DFT results

Calculations on the Nb(Ti) defect in BaTi₄O₉ in Pmmn (Wyckoff position 4e at (0.25, 0.54, 0.69)) with HSE06 yield a transition level above valence band (+1/0) of 4.01 eV, a transition level below conduction band (+1/0) of 0.46 eV, a transition level above valence band (0/-1) of 4.06 eV and a transition level below conduction band (0/-1) of 0.40 eV. With HSE06, we obtain for Nb on Zr's site in Ba2PtZrO6 in Fm-3m (remark: further charges may be stable) a transition level above valence band (+1/0) of 2.40 eV and a transition level below conduction band (+1/0) of 0.91 eV. Calculations on N vacancy in α-Si3N4 in P31c (site 2a at 0 0 0.29) with DD-RSH-CAM yield a transition level above valence band (+1/0) of 3.31 eV, a transition level below conduction band (+1/0) of 3.98 eV, a transition level above valence band (0/-1) of 3.91 eV, a transition level below conduction band (0/-1) of 3.39 eV, a transition level above valence band (-1/-2) of 5.74 eV and a transition level below conduction band (-1/-2) of 1.55 eV. With DD-RSH-CAM, we obtain for the W(Zr) defect in ferroelectric orthorhombic ZrO₂ (remark: further charges may be stable) a transition level above valence band (-1/-3) of 5.74 eV, a transition level below conduction band (-1/-3) of 0.71 eV, a transition level above valence band (-3/-4) of 5.99 eV and a transition level below conduction band (-3/-4) of 0.45 eV. Calculations on the v(F) defect in ZnWO₃F₂ in Cmcm with DD-RSH-CAM (remark: further charges may be stable) yield a transition level above valence band (+1/0) of 5.80 eV, a transition level below conduction band (+1/0) of 1.00 eV, a transition level above valence band (0/-1) of 6.53 eV and a transition level below conduction band (0/-1) of 0.27 eV. Calculations on interstitial H in WO3 in P-421m with HSE06 (remark: The perfect crystal gains by a distortion that a defect or a carrier set off in another calculation, so it is probably unstable at 0 K, and these numbers are for the undistorted form) yield a transition level above valence band (+1/0) of 2.47 eV and a transition level below conduction band (+1/0) of 0.01 eV. With r2SCAN+rVV10 with HSE06 band edges, we obtain for the Hᵢ defect in BaCuScTe₂Se in Cmcm (remark: further charges may be stable) a transition level above valence band (+1/-1) of 0.64 eV and a transition level below conduction band (+1/-1) of 0.38 eV. Calculations on the Al(Hf) defect in monoclinic HfO₂ in P2₁/c with PBE0 (remark: the host may rearrange around Al_Hf(+1)) yield a transition level above valence band (+1/0) of 0.86 eV. Calculations on the P(Si) defect in Na₂HfSi₂O₇ in P1̄ (2i site at (0.19, 0.56, 0.66)) with r2SCAN with HSE06 band edges yield a transition level above valence band (+1/-1) of 4.91 eV and a transition level below conduction band (+1/-1) of 1.57 eV. Calculations on Te on Bi's site in α-Mg3Bi2 in P-3m1 with HSE06 yield a transition level above valence band (+1/0) of 0.24 eV and a transition level below conduction band (+1/0) of 0.00 eV. With HSE06, we obtain for vanadium substituting for Mg in perovskite KMgF₃ in Pm3̄m a transition level above valence band (+2/+1) of 2.02 eV, a transition level below conduction band (+2/+1) of 7.58 eV, a transition level above valence band (+1/0) of 5.22 eV and a transition level below conduction band (+1/0) of 4.38 eV. With r2SCAN with HSE06 band edges, we obtain for the Hᵢ defect in SrCa₂O₃ in P3̄m1 a transition level above valence band (+1/-1) of 3.45 eV and a transition level below conduction band (+1/-1) of 1.56 eV. With r2SCAN with HSE06 band edges, we obtain for H vacancy in α-KHF2 in I4/mcm a transition level above valence band (+1/0) of 1.09 eV, a transition level below conduction band (+1/0) of 8.31 eV, a transition level above valence band (0/-1) of 3.68 eV and a transition level below conduction band (0/-1) of 5.72 eV. Calculations on Ca on Al's site next to Hf on Al's site in wurtzite AlN in P63mc with PBE0 yield a transition level above valence band (+2/+1) of 0.54 eV, a transition level above valence band (+1/0) of 1.00 eV and a transition level above valence band (0/-1) of 5.72 eV. With r2SCAN with HSE06 band edges, we obtain for the v(Ga) defect in YAg₂GaS₄ in P1 (1a position with (x, y, z) = (0.43, 0.55, 0.52)) (remark: further charges may be stable) a transition level above valence band (+1/-1) of 0.23 eV, a transition level below conduction band (+1/-1) of 1.53 eV, a transition level above valence band (-1/-2) of 0.80 eV, a transition level below conduction band (-1/-2) of 0.95 eV, a transition level above valence band (-2/-3) of 0.98 eV and a transition level below conduction band (-2/-3) of 0.78 eV. With HSE06, we obtain for a Hf(Al)-v(O) pair in alpha-Al₂O₃ a transition level above valence band (0/-1) of 6.56 eV, a transition level below conduction band (0/-1) of 1.54 eV, a transition level above valence band (-1/-2) of 7.29 eV, a transition level below conduction band (-1/-2) of 0.82 eV, a transition level above valence band (-2/-3) of 7.73 eV and a transition level below conduction band (-2/-3) of 0.37 eV. With HSE06, we obtain for the Ho(Sr) defect in SrMg₃TiN₄ in I4₁/a (remark: further charges may be stable; 4f levels left out) a transition level above valence band (+1/0) of 3.23 eV, a transition level below conduction band (+1/0) of 0.37 eV, a transition level above valence band (0/-1) of 3.37 eV and a transition level below conduction band (0/-1) of 0.22 eV. With HSE06, we obtain for the Mg(Al) defect in Sr₃AlSb₃ in Cmce a transition level above valence band (0/-1) of 0.03 eV and a transition level below conduction band (0/-1) of 1.00 eV. Calculations on Se vacancy in CuZn2AlSe4 in I-42m with DD-RSH-CAM yield a transition level above valence band (+2/0) of 1.33 eV, a transition level below conduction band (+2/0) of 1.66 eV, a transition level above valence band (0/-1) of 2.42 eV, a transition level below conduction band (0/-1) of 0.57 eV, a transition level above valence band (-1/-2) of 2.80 eV and a transition level below conduction band (-1/-2) of 0.19 eV. With HSE06, we obtain for the v(P) defect in MgSnP₂ in I4̄2d a transition level above valence band (+3/+1) of 0.01 eV, a transition level below conduction band (+3/+1) of 2.08 eV, a transition level above valence band (+1/0) of 0.91 eV, a transition level below conduction band (+1/0) of 1.19 eV, a transition level above valence band (0/-1) of 1.23 eV and a transition level below conduction band (0/-1) of 0.87 eV. With HSE06, we obtain for the Hᵢ defect in In₂Ti₂O₇ in C2/m a transition level above valence band (+1/0) of 4.26 eV, a transition level below conduction band (+1/0) of 0.61 eV, a transition level above valence band (0/-1) of 4.58 eV and a transition level below conduction band (0/-1) of 0.28 eV. With r2SCAN with HSE06 band edges, we obtain for the Mg(Cu) defect in Cu₂ZnSiTe₂S₂ in C2 a transition level above valence band (+1/0) of 1.76 eV and a transition level below conduction band (+1/0) of 0.02 eV. Calculations on interstitial O in RbTmP4O12 in P21/c with HSE06 (remark: 4f levels left out) yield a transition level above valence band (+2/+1) of 0.39 eV, a transition level below conduction band (+2/+1) of 7.19 eV, a transition level above valence band (+1/0) of 1.53 eV, a transition level below conduction band (+1/0) of 6.05 eV, a transition level above valence band (0/-2) of 2.77 eV and a transition level below conduction band (0/-2) of 4.81 eV. With HSE06, we obtain for the W(Nb) defect in double perovskite Sr₂DyNbO₆ (remark: 4f levels left out) a transition level above valence band (+1/0) of 3.91 eV, a transition level below conduction band (+1/0) of 0.97 eV, a transition level above valence band (0/-1) of 4.50 eV and a transition level below conduction band (0/-1) of 0.37 eV.